- Al vacancy in the interfacial region of pseudomorphic Al0.5Ga0.5N on GaN(0001), interface 2: N-polar GaN(000-1) in contact with Al0.5Ga0.5N, site 3.5 Å into Al0.5Ga0.5N with 4 N neighbours: HSE06 (remark: one site in one model; this method missed its lab check) E(-1/-2) − E_V, with E_V of Al0.5Ga0.5N 2.11 eV, thermodynamic transition level (-1/-2), energy below the conduction band edge of Al0.5Ga0.5N 2.04 eV, E(-2/-3) − E_V, with E_V of GaN 2.06 eV, thermodynamic transition level (-2/-3), energy below the conduction band edge of GaN 1.15 eV, E(-2/-3) − E_V, with E_V of Al0.5Ga0.5N 2.48 eV, thermodynamic transition level (-2/-3), energy below the conduction band edge of Al0.5Ga0.5N 1.67 eV